Computed values

Cs2SiSe4 in C2/m, #12 | r²SCAN | K0: 13 GPa
PbMg30FeO32 in P4/mmm, #123 | r²SCAN+U | K0: 162 GPa
Sr3AlP3 in Cmce, #64 | r²SCAN+rVV10 | K0: 53 GPa
Ti4NbIn3 in P4/mmm, #123 | r²SCAN+rVV10 | K0: 120 GPa